Simulation summary

Zn4SeS3 [P-43m], Rh on Zn's site, an ordered alloy | r2SCAN with HSE06 band edges (remark: less sure for a partly filled d or f shell; a charge may not be stable; the host's gap may be too narrow) | ε(2+/+) − Ev: 0.21 eV | Ec − ε(2+/+): 2.83 eV
Aurivillius-phase strontium bismuth tantalum oxide [Cmc2_1], Sr-site Pt (PtSr) | HSE06 (remark: spin-orbit coupling matters here, and is left out; less sure for a partly filled d or f shell; the host's gap is unsure) | ε(2+/0) − Ev: 1.34 eV | Ec − ε(2+/0): 2.42 eV | ε(0/2-) − Ev: 3.01 eV | Ec − ε(0/2-): 0.74 eV